Computed values

According to SevenNet-0 (machine-learned potential), Cd10SSe9 (Cm) (+3% shear strain between [010] and [100]) has a strain energy of 1.241 meV per atom and a shear stress σ_s of 0.448 GPa.
At the HSE06@PBE level, SnGe2SiO8 (C2/m) (+1% uniaxial strain along [001], other dimensions held) shows a computed band gap of 3.61 eV.
At the GGA-PBEsol level, GaB3As3Sb (Pmm2) shows a K_0 of 108 GPa.
According to LDA, AgScO2 (R-3m) (fixed KScO2 cell) (remark: without LO-TO splitting) has a highest Γ-point phonon frequency of 494 cm⁻¹.
According to GGA-PBE, InGa3O6 (Cm) (under uniaxial strain of -2% in the [001] direction) has a maximum first-shell bond length around indium of 2.064 angstrom and an average lateral strain of 0.880 %.
At the GGA-PBEsol level, NbVW2 (C2/m) (remark: doubtful) shows a N(E) within ~0.4 eV of E_F of 0.754 states/eV per atom.
According to GGA-PBE, In2AlP2As (P3m1) has a K_0 of 62 GPa.
According to GGA-PBE, a two-dimensional crystal of Sn2TeS2Se has a N(E) within ~0.2 eV of E_F of 0.200 states/eV per atom.
According to GGA-PBEsol, TaNbN2 (Imm2) (+1.6% biaxial strain parallel to (001)) has a N(E) within ~0.2 eV of E_F of 0.058 states/eV per atom, a strain energy of 12.52 meV per atom and a mean in-plane normal stress in the tension-positive convention of 11.82 GPa.
At the LAK level, Sn3Si5 (Pm) (remark: doubtful: it includes the strain energy of another functional's geometry) shows a formation enthalpy of 0.17 eV per atom.
At the GGA-PBEsol level, Hf3Zr3O2 (C2) (+1% biaxial strain parallel to (001)) shows a cell volume per atom of 17.3 Å³ per atom.
At the vdW-DF level, CuFeP (P-62m) (at 2 GPa) shows a N(E) within ~0.2 eV of E_F of 0.499 states/eV per atom, a spin polarization near the Fermi level of 7.31 % and a largest atomic spin magnetic moment of 1.970 μ_B.